Calculated properties

H/GaN(0001), with the reaction site excluded from the H coverage, reaction C2H5* → C2H5(g) (desorption of a radical) at a surface Ga atom, θ(H) = 3/4, H adsorbed on a neighbouring Ga atom, in-plane cell area 1.05 nm²
functional: HSE06-D3(BJ)//r2SCAN+rVV10
remark: not checked against measurements
desorption energy: 3.40 eV

bare TiN(100), C atom (bonded to 2 H, C and I) of intact adsorbed EtI, coverage 0.86 per nm²
functional: r2SCAN ΔSCF on r2SCAN+rVV10 geometries
remark: its lab check passed, but had no case like this
core-level C 1s binding energy (from the Fermi level, calibrated to one measured line): 285.13 eV

amorphous phase of In-Ga-Zn-O with 3:1:2 cation stoichiometry, O atom (bonded to 2 In and 1 Zn; 3.36 Å from the defect) at interstitial H (charge -1; as H on metal; nearest metals Ga at 1.7 Å, In at 1.9 Å, Zn at 2.2 Å, Ga at 3.0 Å and In at 3.4 Å)
functional: r²SCAN
remark: such values missed their lab check; a learned potential made the glass; the structure isn't a minimum in HSE06; usually not the lowest form at this charge
quadrupole coupling C_Q of ¹⁷O: 4.33 MHz
field-gradient asymmetry η: 0.64

gaseous ZnMe2(thf), thf: tetrahydrofuran
functional: PBE0-D3(BJ)
Zn-C distance (centre to ligand): 1.942 Å
Zn-O distance (centre to ligand): 2.422 Å
intrinsic atomic orbital charge on the central Zn: 1.21 e
Bader charge on the central Zn: 0.87 e

clean (0001) facet of Ru, MoO2Cl2 adsorbed on a full inhibitor layer of bis(dimethylamino)dimethylsilane (bound by SiMe2(NMe2)2 → SiC6H17N2* + ½ H2; 1.9 per nm²), 1.57 nm² supercell
functional: r2SCAN+rVV10
remark: it binds more strongly between the inhibitors; the adsorbed precursor is ionized, so this holds only at about one per cell
shortest distance from the molecule's Mo to an inhibitor's H: 2.98 Å
height of the precursor's Mo above the undisturbed layer's top heavy atom: -0.1 Å
net Bader charge of the adsorbed molecule: -0.75 e

initially adsorbate-free monoclinic HfO2(-111) after uptake of 10.7 HBr per nm², 1.31 nm² surface cell
functional: HSE06//r2SCAN+rVV10
remark: a rebuilt layer, which a real surface needn't reach
shift of the vacuum level from the unmodified surface (against the potential deep in the slab): 1.35 eV

amorphous In-Ga oxide (In:Ga = 3:1), 12 O atoms (those within 4 Å of the defect) at an O vacancy holding one H (charge -1; as H on metal; the missing O was bonded to 1 In and 2 Ga; nearest metals Ga at 1.7 Å, Ga at 1.9 Å, In at 2.0 Å, In at 3.2 Å and Ga at 3.2 Å)
functional: r²SCAN
remark: not checked against measurements; a learned potential made the glass; it may ionize in a larger cell; metals trap two of the electrons, and in HSE06 such forms are almost never as stable as charge +1; without the cell's charged background, about 0.2 eV higher per unit of positive charge
mean initial-state O 1s binding-energy shift (relative to the same atoms without the defect): -0.13 eV

the reaction tmm* → CH2C(CH)CH2* + H* on Si-terminated tetragonal WSi2(112), tmm: trimethylenemethane
functional: optB88-vdW//rev-vdW-DF2
remark: the same calculation in rev-vdW-DF2 missed its lab check
activation barrier from the adsorbed reactant: 1.37 eV

SiCl2OC(CH3)(CHC(CH3)(O)) surface species on Si-terminated NiSi2(111)
functional: rev-vdW-DF2
longest Si-Cl bond length within the adsorbate: 2.09 Å

activated complex of the bimolecular gas-phase abstraction in which SiH2I2 and SiH3 react to form SiH2I and SiH3I, on the doublet surface
functional: ωB97X-D3(BJ)
Si-I distance (breaking bond): 2.84 Å
Si-I Mayer bond order (breaking bond): 0.47
Si-I distance (forming bond): 2.80 Å
Si-I Mayer bond order (forming bond): 0.55

SiMe3(OMe) adsorbed on amorphous Si3N4 with 4.3 NH2 and 4.3 NH per nm², molecularly adsorbed at 0.86 per nm²
functional: r2SCAN+rVV10
remark: not checked against measurements; one small patch, and a learned potential made the glass; the surface is metastable, as it has a lower form
adsorption energy (negative if bound): -0.69 eV

diamond-cubic Ge [Fd-3m], O on Ge's site, charge -1, 1 unpaired electron, O relaxed off the site, like an interstitial beside a vacancy, no free-carrier scattering
functional: HSE06 (partly with r2SCAN force constants) + T-matrix and Boltzmann transport
remark: the same calculation in r2SCAN missed its lab check on dopants that give free carriers; leaves out scattering by the defect's spin or reorientation; from a small supercell, whose images affect the defect strongly; rough, as an atom is too loosely held to be harmonic
threshold defect concentration (lowering the lattice thermal conductivity at 300 K by 10%): 3.4e+18 cm⁻³
threshold defect concentration (lowering the lattice thermal conductivity at 300 K by 50%): 5.5e+19 cm⁻³

carbon (C) [Fd-3m], Si on a lattice site (Si(C)), charge state 0, defect concentration 1×10²⁰ cm⁻³, T = 300 K, within the RTA
functional: r2SCAN + T-matrix and Boltzmann transport
remark: this method missed its lab check
phonon frequency (below which 50% of the heat is carried): 7.0 THz
phonon mean free path (below which 50% of the heat is carried): 1300 nm

Ba-substituted m-phase HfO2 (P21/c) with a Ba cation fraction of 3.12% and a compensating O-vacancy fraction of 1.56%, polar-phase (001) in-plane lattice, ε∥ = +1%, this phase in its lowest-energy epitaxial orientation, single quasirandom Hf31BaO63 supercell
functional: PBEsol
remark: not checked against measurements
energy relative to the polar Pca21 film: -42.6 meV per formula unit

TaPt3 [Pmmn], r2SCAN-optimized geometry with lattice parameters a < c < b
functional: HSE06
ballistic conductance per area (across the (111) plane): 0.442 ×10¹⁵ S/m²

Si(100)-(2×1):H with one H bonded to each Si of every dimer, band of the antisymmetric deformation of CH3 bonded to C (mixed with the scissor of CH2 bonded to C and N; antisymmetric deformation of CH3 bonded to N; 7 modes per cell) at the reacting site after the step Si-H* + Hf(NEtMe)4 → Si-Hf(NEtMe)3* + HNEtMe, cell area 1.2 nm²
functional: r2SCAN+rVV10
remark: the product may have lower forms
harmonic wavenumber of the band's lowest mode: 1454 cm-1
harmonic wavenumber of the band's highest mode: 1493 cm-1